Calculated properties

formula	space group	system	theory	remark	result	experimental value
SrCaP₂	P6̄2m	at 600 K	r2SCAN+rVV10	-	lattice thermal conductivity (a) 2.7 W/(m K); lattice thermal conductivity (b) 2.7 W/(m K); lattice thermal conductivity (c) 2.9 W/(m K)	-
BeGeAsP	I2₁2₁2₁	at 300 K	r²SCAN	-	lattice thermal conductivity (a) 47 W/(m K); lattice thermal conductivity (b) 47 W/(m K); lattice thermal conductivity (c) 44 W/(m K)	-
AlN	P4₂/mnm	at 300 K	r²SCAN	-	lattice thermal conductivity 250 W/(m K); isotopically pure lattice thermal conductivity 250 W/(m K); lattice thermal conductivity in 100 nm grains 76 W/(m K); lattice thermal diffusivity 110 mm²/s; isochoric heat capacity 2.30 MJ/(m³ K); heat capacity weighted anharmonic linewidth percent of frequency 0.23	AlN (2H, P63mc): thermal conductivity 2.85 W/(cm K)
jadeite (NaAlSi2O6)	C2/c	at 300 K	r²SCAN	-	lattice thermal conductivity 8.8 W/(m K); isotopically pure lattice thermal conductivity 8.8 W/(m K); lattice thermal conductivity in 100 nm grains 6.2 W/(m K); lattice thermal diffusivity 3.3 mm²/s; isochoric heat capacity 2.64 MJ/(m³ K); heat capacity weighted anharmonic linewidth percent of frequency 1.4	thermal conductivity 6.661 W/(m K) (jadeite)
Cs₂LiVO₄	Cmc2₁	at 300 K	r²SCAN	-	lattice thermal conductivity 1.0 W/(m K); isotopically pure lattice thermal conductivity 1.0 W/(m K); lattice thermal conductivity in 100 nm grains 0.90 W/(m K); lattice thermal diffusivity 0.60 mm²/s; isochoric heat capacity 1.73 MJ/(m³ K); heat capacity weighted anharmonic linewidth percent of frequency 5.3	-
LaYO2(O2)	Cm	at 300 K	r²SCAN	-	lattice thermal conductivity (a) 9.2 W/(m K); lattice thermal conductivity (b) 9.2 W/(m K); lattice thermal conductivity (c) 7.0 W/(m K)	-
ZnPdPt₂O₆	Cmmm	at 600 K	r²SCAN	-	lattice thermal conductivity 8.9 W/(m K); isotopically pure lattice thermal conductivity 9.0 W/(m K); lattice thermal conductivity in 100 nm grains 5.8 W/(m K); lattice thermal diffusivity 2.6 mm²/s; isochoric heat capacity 3.40 MJ/(m³ K); heat capacity weighted anharmonic linewidth percent of frequency 2.7	-
BaCuV₂O₇	Pnma	at 600 K	r²SCAN	-	lattice thermal conductivity 1.6 W/(m K); isotopically pure lattice thermal conductivity 1.6 W/(m K); lattice thermal conductivity in 100 nm grains 1.5 W/(m K); lattice thermal diffusivity 0.60 mm²/s; isochoric heat capacity 2.68 MJ/(m³ K); heat capacity weighted anharmonic linewidth percent of frequency 6.5	-
Sr3Al2MoO9	P-3m1	at 600 K	r²SCAN	-	lattice thermal conductivity 4.5 W/(m K); isotopically pure lattice thermal conductivity 4.5 W/(m K); lattice thermal conductivity in 100 nm grains 3.9 W/(m K); lattice thermal diffusivity 1.3 mm²/s; isochoric heat capacity 3.38 MJ/(m³ K); heat capacity weighted anharmonic linewidth percent of frequency 4.4	-
LiCa3RuO6	R-3c	at 300 K	r²SCAN	-	lattice thermal conductivity 3.3 W/(m K); isotopically pure lattice thermal conductivity 3.3 W/(m K); lattice thermal conductivity in 100 nm grains 2.7 W/(m K); lattice thermal diffusivity 1.2 mm²/s; isochoric heat capacity 2.79 MJ/(m³ K); heat capacity weighted anharmonic linewidth percent of frequency 4.3	-
pyrite-type CdS₂	Pa3̄	at 300 K	r²SCAN	-	lattice thermal conductivity 2.8 W/(m K); isotopically pure lattice thermal conductivity 2.9 W/(m K); lattice thermal conductivity in 100 nm grains 1.8 W/(m K); lattice thermal diffusivity 1.6 mm²/s; isochoric heat capacity 1.77 MJ/(m³ K); heat capacity weighted anharmonic linewidth percent of frequency 4.6	-
ErAsSe	Pnma	at 600 K	r²SCAN	metallic, and in good metals electrons carry most of the heat; the lattice part leaves out scattering by electrons, so may be too high	lattice thermal conductivity 2.7 W/(m K); isotopically pure lattice thermal conductivity 2.7 W/(m K); lattice thermal conductivity in 100 nm grains 2.3 W/(m K); lattice thermal diffusivity 1.4 mm²/s; isochoric heat capacity 1.89 MJ/(m³ K); heat capacity weighted anharmonic linewidth percent of frequency 1.8	-
CoTi₄(PO₄)₆	R3̄	at 300 K	r2SCAN+U	-	lattice thermal conductivity 2.6 W/(m K); isotopically pure lattice thermal conductivity 2.6 W/(m K); lattice thermal conductivity in 100 nm grains 2.1 W/(m K); lattice thermal diffusivity 1.2 mm²/s; isochoric heat capacity 2.13 MJ/(m³ K); heat capacity weighted anharmonic linewidth percent of frequency 3.0	-
Ba2CaCr2O6	I4/mmm	at 300 K	r2SCAN+U	-	lattice thermal conductivity (a) 7.6 W/(m K); lattice thermal conductivity (b) 7.6 W/(m K); lattice thermal conductivity (c) 3.0 W/(m K)	-
SrMg₂Sb₂	P3̄m1	at 300 K	r2SCAN+rVV10	-	lattice thermal conductivity 8.1 W/(m K); isotopically pure lattice thermal conductivity 8.3 W/(m K); lattice thermal conductivity in 100 nm grains 5.2 W/(m K); lattice thermal diffusivity 6.2 mm²/s; isochoric heat capacity 1.31 MJ/(m³ K); heat capacity weighted anharmonic linewidth percent of frequency 0.89	-
skippenite (Bi₂TeSe₂)	R3̄m	at 300 K	r2SCAN+rVV10	-	lattice thermal conductivity 1.7 W/(m K); isotopically pure lattice thermal conductivity 1.7 W/(m K); lattice thermal conductivity in 100 nm grains 1.3 W/(m K); lattice thermal diffusivity 1.3 mm²/s; isochoric heat capacity 1.31 MJ/(m³ K); heat capacity weighted anharmonic linewidth percent of frequency 3.4	thermal conductivity 1.45 W/(m K) (total, n-type)